DFT results

Q: What does HSE06-D3(BJ)//r²SCAN+rVV10 give for the reaction [C5H13O2Si]* + HfCp(NMe2)3 → NMe2* + [C5H13O2Si]Hf(C5H5)(NMe2)2* (HfCp(NMe2)3 = (cyclopentadienyl)tris(dimethylamido)hafnium) at a full inhibitor layer of trimethoxy(propyl)silane (bound by Si(nPr)(OMe)3 + H* → SiC5H13O2* + CH4O; 2.5 per nm²) on amorphous HfO2 with 6.7 OH per 100 Å² of surface (1.19 nm² cell) (remark: not checked against measurements; from a constrained structure, not a true saddle; one patch of a glass that a learned potential made)?
A: The TS energy relative to separated reactants is 2.54 eV and the energy barrier with respect to the adsorbed state is 3.27 eV.

Q: What does DFT-r2SCAN give for an O atom (bonded to 3 Ga; 2.84 Å from the defect) at an O vacancy (charge 0; the missing O was bonded to 2 Ga and 1 Zn; nearest metals Zn at 1.6 Å, Ga at 1.6 Å, Ga at 1.6 Å, Ga at 3.1 Å and Ga at 3.3 Å) in In-Ga-Zn oxide (amorphous, 1:2:1 metal atomic ratio) (remark: not checked against measurements; a learned potential made the glass; with the core hole its sign may differ)?
A: The initial-state contribution to the O 1s binding energy shift from the average over O atoms in the defect-free film is 0.28 eV and the initial-state O 1s core-level binding energy shift relative to the same atom in the defect-free structure is 0.02 eV.

Task: estimate the r²SCAN+rVV10//rev-vdW-DF2 result for the Langmuir–Hinshelwood step F* + SiH4* → SiH3* + HF* over silicon-terminated C49-TiSi2(021) (a < c < b cell) (remark: the same calculation in rev-vdW-DF2 missed its lab check; a lower path, on which other bonds change too, may exist).
Answer: activation energy relative to the separately adsorbed reactants 1.47 eV

Task: estimate the r²SCAN+rVV10 result for one NO molecule in amorphous SiOCN (hydrogen content 11 at.%, cell composition Si40O40N18C10H14) (at one cell's bottleneck, in a ring of 10 Si, 2 C, 2 N and 6 O atoms, centred 2.16 Å from the nearest atom of the undisturbed glass, closest contact N to O 2.30 Å) (remark: the glass is a bond-switching model; the search can miss sites where the gas takes an electron or reacts).
Answer: jump distance 3.6 angstrom, largest net atomic displacement in the glass network on barrier crossing 0.3 angstrom, ΔE‡ for that one hop from the shallower to the deeper site (coarser settings) 0.10 eV and single-hop migration barrier from the deeper site (coarser settings) 0.57 eV

Q: What does rev-vdW-DF2 give for H transfer from CH3OH* to Me-amd* to form HMe-amd* and CH3O* on Rh(111) (HMe-amd: N,N'-dimethylacetamidine, Me-amd: N,N'-dimethylacetamidinate)?
A: The O-H separation at the saddle point for the dissociating bond is 1.20 angstrom, the N···H distance in the TS geometry (bond making) is 1.33 angstrom, the abs(ν_imag) at the TS, rigid slab is 930 cm^-1, the q_Bader(ads) at the TS is -0.55 e and the ΔE_ZPE‡ for the forward reaction is -0.13 eV.

Task: estimate the LAK + Landauer transport result for hydrogen at a Σ5 (001) twist grain boundary in face-centered cubic copper (interstitial, 1.56 solute atoms per nm²) (remark: the same calculation in r2SCAN missed its lab check on pure metals' clean boundaries; may not be converged).
Answer: additional specific resistance due to the solute 0.041 fΩ m², resistance-area product 0.197 fΩ m², average probability of electron reflection 17.9 % and Landauer G/A 0.9067 ×10¹⁵ S/m²

Q: What does DD-RSH-CAM give for Na substituting for Si in sinoite (disilicon dinitride oxide) (remark: a charge may not be stable; the host's gap may be too wide)?
A: The ε(+/0) − Ev is 2.90 eV, the Ec − ε(+/0) is 5.21 eV, the ε(0/−) − Ev is 2.96 eV and the Ec − ε(0/−) is 5.14 eV.

Q: What does r²SCAN+rVV10 give for one Ar atom on free-standing monolayer 1H-WS2 with two S vacancies, one in each face and as close as they can be (remark: r2SCAN+rVV10 missed its lab check on the few such cases measured; bonds of the sheet break open; new bonds form within the sheet; an electronic state is unsure)?
A: The ETS − E_sheet − E_gas for permeation is 7.79 eV and the permeation barrier from the physisorbed state is 7.94 eV.